First-principles data

At the hybrid DFT (HSE06) level, a pair made of an O monovacancy and a N substitutional on O (VO–NO) in rutile GeO2 in P4_2/mnm (at the energy minimum of the migration path) (remark: a rival form or path lies close; not checked against measurements) shows a lowest principal value of the elastic dipole (positive if it expands the crystal) (charge +1, Fermi level at the valence band top) of 0.2 eV, a middle principal value of the elastic dipole (positive if it expands the crystal) (charge +1, Fermi level at the valence band top) of 7.1 eV and a highest principal value of the elastic dipole (positive if it expands the crystal) (charge +1, Fermi level at the valence band top) of 11.0 eV.

According to DD-r²SCAN, a Hf substitutional on Al (HfAl) in wurtzite AlN (lowest-energy configuration for each charge state) (remark: the spin is unsure; not checked against measurements) has a lowest principal value of the elastic dipole (positive if it expands the crystal) (charge -1, Fermi level at the valence band top) of 4.6 eV, a middle principal value of the elastic dipole (positive if it expands the crystal) (charge -1, Fermi level at the valence band top) of 21.8 eV and a highest principal value of the elastic dipole (positive if it expands the crystal) (charge -1, Fermi level at the valence band top) of 21.9 eV.

According to DD-r²SCAN, P on Ge's site next to P on Ge's site in diamond-cubic Ge in Fd-3m (in its lowest form at each charge) has a lowest principal value of the elastic dipole (positive if it expands the crystal) (charge 0) of -6.8 eV, a middle principal value of the elastic dipole (positive if it expands the crystal) (charge 0) of -6.8 eV and a highest principal value of the elastic dipole (positive if it expands the crystal) (charge 0) of 12.7 eV.

At the DFT (r2SCAN) level, Si on Al's site next to a vacancy of Al in alpha-Al2O3 in R-3c (in its lowest form at each charge) (remark: the supercell may bias an open shell's anisotropy; not checked against measurements) shows a lowest principal value of the elastic dipole (positive if it expands the crystal) (charge 0) of -4.9 eV, a middle principal value of the elastic dipole (positive if it expands the crystal) (charge 0) of -4.9 eV and a highest principal value of the elastic dipole (positive if it expands the crystal) (charge 0) of 3.8 eV.

According to hybrid DFT (HSE06), a P substitutional on O (PO) in baddeleyite-type HfO2 (lowest-energy configuration for each charge state) (remark: not checked against measurements) has a lowest principal value of the elastic dipole (positive if it expands the crystal) (charge -1, Fermi level at the valence band top) of -4.1 eV, a middle principal value of the elastic dipole (positive if it expands the crystal) (charge -1, Fermi level at the valence band top) of 11.4 eV and a highest principal value of the elastic dipole (positive if it expands the crystal) (charge -1, Fermi level at the valence band top) of 26.0 eV.

According to DFT (r2SCAN), a pair made of a B substitutional on Ga and an As substitutional on N (BGa–AsN) in α-GaN (lowest-energy configuration for each charge state) (remark: not checked against measurements) has a lowest principal value of the elastic dipole (positive if it expands the crystal) (charge 0) of 3.1 eV, a middle principal value of the elastic dipole (positive if it expands the crystal) (charge 0) of 4.2 eV and a highest principal value of the elastic dipole (positive if it expands the crystal) (charge 0) of 9.7 eV.

According to DFT (r2SCAN), a vacancy of Sn next to interstitial H in rutile SnO2 in P42/mnm (in its lowest form at each charge) (remark: not checked against measurements) has a lowest principal value of the elastic dipole (positive if it expands the crystal) (charge -3, Fermi level at the valence band top) of 5.0 eV, a middle principal value of the elastic dipole (positive if it expands the crystal) (charge -3, Fermi level at the valence band top) of 10.0 eV and a highest principal value of the elastic dipole (positive if it expands the crystal) (charge -3, Fermi level at the valence band top) of 11.7 eV.

According to hybrid DFT (HSE06), B on C's site next to a vacancy of C in 4H-SiC in P63mc (in its lowest form at each charge) (remark: not checked against measurements) has a lowest principal value of the elastic dipole (positive if it expands the crystal) (charge +1, Fermi level at the valence band top) of 4.0 eV, a middle principal value of the elastic dipole (positive if it expands the crystal) (charge +1, Fermi level at the valence band top) of 5.3 eV and a highest principal value of the elastic dipole (positive if it expands the crystal) (charge +1, Fermi level at the valence band top) of 8.6 eV.

According to DD-r²SCAN, C on O's site in wurtzite ZnO in P63mc (in its lowest form at each charge) (remark: not checked against measurements) has a lowest principal value of the elastic dipole (positive if it expands the crystal) (charge 0) of 1.4 eV, a middle principal value of the elastic dipole (positive if it expands the crystal) (charge 0) of 2.2 eV and a highest principal value of the elastic dipole (positive if it expands the crystal) (charge 0) of 6.1 eV.

At the DD-r²SCAN level, a pair made of H in an interstitial position and a N substitutional on O (H_i–N_O) in ZnGaInO4 in P2/m (no cation disorder, lowest-energy defect geometry at each charge) (remark: not checked against measurements) shows a lowest principal value of the elastic dipole (positive if it expands the crystal) (charge 0) of 3.7 eV, a middle principal value of the elastic dipole (positive if it expands the crystal) (charge 0) of 4.3 eV and a highest principal value of the elastic dipole (positive if it expands the crystal) (charge 0) of 6.8 eV.

At the DFT (r2SCAN) level, a pair made of a Si monovacancy and a P substitutional on Ge (VSi–PGe) in zinc-blende SiGe (alloy with ordered site occupancies, energetically preferred defect structure taken separately for each charge) (remark: the spin is unsure; not checked against measurements) shows a lowest principal value of the elastic dipole (positive if it expands the crystal) (charge -1, Fermi level at the valence band top) of -12.9 eV, a middle principal value of the elastic dipole (positive if it expands the crystal) (charge -1, Fermi level at the valence band top) of -12.9 eV and a highest principal value of the elastic dipole (positive if it expands the crystal) (charge -1, Fermi level at the valence band top) of -1.2 eV.

According to DFT (r2SCAN), a pair made of H in an interstitial position and a C substitutional on O (H_i–C_O) in c-In2O3 (lowest-energy configuration for each charge state) (remark: not checked against measurements) has a lowest principal value of the elastic dipole (positive if it expands the crystal) (charge +1, Fermi level at the valence band top) of 3.0 eV, a middle principal value of the elastic dipole (positive if it expands the crystal) (charge +1, Fermi level at the valence band top) of 5.7 eV and a highest principal value of the elastic dipole (positive if it expands the crystal) (charge +1, Fermi level at the valence band top) of 19.8 eV.

At the DD-r²SCAN level, an Au substitutional (AuSi) in diamond cubic Si (lowest-energy configuration for each charge state) (remark: the spin is unsure) shows a lowest principal value of the elastic dipole (positive if it expands the crystal) (charge 0) of -5.5 eV, a middle principal value of the elastic dipole (positive if it expands the crystal) (charge 0) of 0.7 eV and a highest principal value of the elastic dipole (positive if it expands the crystal) (charge 0) of 9.1 eV.

At the DFT-PBEsol level, Cr on Ni's site in MnP-type NiSi in Pnma (remark: not checked against measurements) shows a lowest principal value of the elastic dipole (positive if it expands the crystal) of -0.3 eV, a middle principal value of the elastic dipole (positive if it expands the crystal) of 2.5 eV and a highest principal value of the elastic dipole (positive if it expands the crystal) of 5.2 eV.

According to DFT-PBEsol, a Ru substitutional on Al (RuAl) in theta-Al2Cu in I4/mcm (remark: not checked against measurements) has a lowest principal value of the elastic dipole (positive if it expands the crystal) of -9.2 eV, a middle principal value of the elastic dipole (positive if it expands the crystal) of -2.0 eV and a highest principal value of the elastic dipole (positive if it expands the crystal) of -1.2 eV.

According to hybrid DFT (HSE06), a S substitutional on O (SO) in monoclinic ZrO2 in P2_1/c (lowest-energy configuration for each charge state) (remark: not checked against measurements) has a lowest principal value of the elastic dipole (positive if it expands the crystal) (charge 0) of -3.8 eV, a middle principal value of the elastic dipole (positive if it expands the crystal) (charge 0) of 6.9 eV and a highest principal value of the elastic dipole (positive if it expands the crystal) (charge 0) of 22.8 eV.

At the DFT (r2SCAN) level, a pair made of an O substitutional on N and a B substitutional on Si (ON–BSi) in beta-Si3N4 in P6_3/m (lowest-energy configuration for each charge state) (remark: not checked against measurements) shows a lowest principal value of the elastic dipole (positive if it expands the crystal) (charge 0) of -14.3 eV, a middle principal value of the elastic dipole (positive if it expands the crystal) (charge 0) of -8.9 eV and a highest principal value of the elastic dipole (positive if it expands the crystal) (charge 0) of 1.5 eV.

According to DFT (r2SCAN), a Ru substitutional on Ta (RuTa) in WC-type TaN (remark: not checked against measurements) has a lowest principal value of the elastic dipole (positive if it expands the crystal) of -6.8 eV, a middle principal value of the elastic dipole (positive if it expands the crystal) of -2.1 eV and a highest principal value of the elastic dipole (positive if it expands the crystal) of 5.4 eV.

At the hybrid DFT (HSE06) level, a pair made of H in an interstitial position and F in an interstitial position (H_i–F_i) in α-quartz SiO2 in P3_221 (lowest-energy configuration for each charge state) (remark: not checked against measurements) shows a lowest principal value of the elastic dipole (positive if it expands the crystal) (charge 0) of 1.4 eV, a middle principal value of the elastic dipole (positive if it expands the crystal) (charge 0) of 7.7 eV and a highest principal value of the elastic dipole (positive if it expands the crystal) (charge 0) of 9.6 eV.

According to DFT (r2SCAN), Si on C's site next to interstitial H in C in Fd-3m (in its lowest form at each charge) has a lowest principal value of the elastic dipole (positive if it expands the crystal) (charge +1, Fermi level at the valence band top) of 29.9 eV, a middle principal value of the elastic dipole (positive if it expands the crystal) (charge +1, Fermi level at the valence band top) of 30.5 eV and a highest principal value of the elastic dipole (positive if it expands the crystal) (charge +1, Fermi level at the valence band top) of 52.8 eV.

According to HSEsol, a Sn substitutional on Hf (SnHf) in zircon-type HfSiO4 (lowest-energy configuration for each charge state) (remark: not checked against measurements) has a lowest principal value of the elastic dipole (positive if it expands the crystal) (charge 0) of -2.9 eV, a middle principal value of the elastic dipole (positive if it expands the crystal) (charge 0) of -2.9 eV and a highest principal value of the elastic dipole (positive if it expands the crystal) (charge 0) of 0.6 eV.

At the DD-r²SCAN level, a pair made of H in an interstitial position and H in an interstitial position (H_i–H_i) in zinc-blende InP in F-43m (lowest-energy configuration for each charge state) (remark: the pair may not be bound) shows a lowest principal value of the elastic dipole (positive if it expands the crystal) (charge +2, Fermi level at the valence band top) of 10.4 eV, a middle principal value of the elastic dipole (positive if it expands the crystal) (charge +2, Fermi level at the valence band top) of 12.3 eV and a highest principal value of the elastic dipole (positive if it expands the crystal) (charge +2, Fermi level at the valence band top) of 15.4 eV.

According to hybrid DFT (HSE06), a Li substitutional on Ga (LiGa) in monoclinic Ga2O3 (lowest-energy configuration for each charge state) (remark: not checked against measurements) has a lowest principal value of the elastic dipole (positive if it expands the crystal) (charge -2, Fermi level at the valence band top) of 3.3 eV, a middle principal value of the elastic dipole (positive if it expands the crystal) (charge -2, Fermi level at the valence band top) of 4.4 eV and a highest principal value of the elastic dipole (positive if it expands the crystal) (charge -2, Fermi level at the valence band top) of 4.8 eV.

At the DD-r²SCAN level, a pair made of a Si substitutional on Ga and an O substitutional on P (SiGa–OP) in zinc-blende GaP in F-43m (lowest-energy configuration for each charge state) (remark: not checked against measurements) shows a lowest principal value of the elastic dipole (positive if it expands the crystal) (charge 0) of -16.8 eV, a middle principal value of the elastic dipole (positive if it expands the crystal) (charge 0) of -13.0 eV and a highest principal value of the elastic dipole (positive if it expands the crystal) (charge 0) of 1.0 eV.

According to DD-r²SCAN, H in an interstitial position (H_i) in sphalerite ZnTe (lowest-energy configuration for each charge state) (remark: not checked against measurements) has a lowest principal value of the elastic dipole (positive if it expands the crystal) (charge +1, Fermi level at the valence band top) of 5.1 eV, a middle principal value of the elastic dipole (positive if it expands the crystal) (charge +1, Fermi level at the valence band top) of 5.1 eV and a highest principal value of the elastic dipole (positive if it expands the crystal) (charge +1, Fermi level at the valence band top) of 7.2 eV.

According to DFT (r2SCAN), O on N's site next to a vacancy of N in BN in F-43m (in its lowest form at each charge) (remark: not checked against measurements) has a lowest principal value of the elastic dipole (positive if it expands the crystal) (charge 0) of -22.1 eV, a middle principal value of the elastic dipole (positive if it expands the crystal) (charge 0) of -6.8 eV and a highest principal value of the elastic dipole (positive if it expands the crystal) (charge 0) of 23.1 eV.

According to DD-r²SCAN, a P substitutional on S (PS) in zinc-blende ZnS in F-43m (lowest-energy configuration for each charge state) (remark: not checked against measurements) has a lowest principal value of the elastic dipole (positive if it expands the crystal) (charge +1, Fermi level at the valence band top) of 2.8 eV, a middle principal value of the elastic dipole (positive if it expands the crystal) (charge +1, Fermi level at the valence band top) of 10.4 eV and a highest principal value of the elastic dipole (positive if it expands the crystal) (charge +1, Fermi level at the valence band top) of 12.7 eV.

According to DFT-PBEsol, a Li substitutional (LiRu) in hcp Ru in P6_3/mmc (remark: this method missed its lab check) has a lowest principal value of the elastic dipole (positive if it expands the crystal) of -3.5 eV, a middle principal value of the elastic dipole (positive if it expands the crystal) of -3.5 eV and a highest principal value of the elastic dipole (positive if it expands the crystal) of -1.3 eV.

At the DFT (r2SCAN) level, a vanadium substitutional on La in hexagonal La2O3 in P-3m1 (lowest-energy configuration for each charge state) (remark: the supercell may bias an open shell's anisotropy; not checked against measurements) shows a lowest principal value of the elastic dipole (positive if it expands the crystal) (charge +1, Fermi level at the valence band top) of -8.7 eV, a middle principal value of the elastic dipole (positive if it expands the crystal) (charge +1, Fermi level at the valence band top) of -7.9 eV and a highest principal value of the elastic dipole (positive if it expands the crystal) (charge +1, Fermi level at the valence band top) of 3.4 eV.

According to RPBE, a pair made of a Ti monovacancy and a Sn substitutional on Ti (VTi–SnTi) in rock-salt TiN in Fm-3m (at the energy minimum of the migration path) (remark: a rival form or path lies close; not checked against measurements) has a lowest principal value of the elastic dipole (positive if it expands the crystal) of 5.8 eV, a middle principal value of the elastic dipole (positive if it expands the crystal) of 6.8 eV and a highest principal value of the elastic dipole (positive if it expands the crystal) of 7.6 eV.

At the hybrid DFT (HSE06) level, a pair made of H in an interstitial position and an O monovacancy (H_i–V_O) in ZrHfO4 in Pc (alloy with ordered site occupancies, energetically preferred defect structure taken separately for each charge) (remark: not checked against measurements) shows a lowest principal value of the elastic dipole (positive if it expands the crystal) (charge -1, Fermi level at the valence band top) of -3.3 eV, a middle principal value of the elastic dipole (positive if it expands the crystal) (charge -1, Fermi level at the valence band top) of -1.3 eV and a highest principal value of the elastic dipole (positive if it expands the crystal) (charge -1, Fermi level at the valence band top) of 8.2 eV.

According to HSEsol, a pair made of H in an interstitial position and a B monovacancy (H_i–V_B) in c-BAs (lowest-energy configuration for each charge state) (remark: not checked against measurements) has a lowest principal value of the elastic dipole (positive if it expands the crystal) (charge -1, Fermi level at the valence band top) of -4.5 eV, a middle principal value of the elastic dipole (positive if it expands the crystal) (charge -1, Fermi level at the valence band top) of 1.3 eV and a highest principal value of the elastic dipole (positive if it expands the crystal) (charge -1, Fermi level at the valence band top) of 4.9 eV.